Calculated properties

Within r2SCAN meta-GGA, titanium(III) sulfide [C2/m] (at the lattice parameters of Sc2S3) is found to have a N(E) within ~0.2 eV of EF of 0.509 states/eV per atom, a degree of spin polarisation around EF of 87.19 % and a largest on-site spin moment of 1.106 μB.
Within WC, Ta3NbRh4In2 [Amm2] (+1.6% biaxial strain in the (010) plane, other dimensions held) is found to have a N(E) within ~0.2 eV of EF of 0.759 states/eV per atom.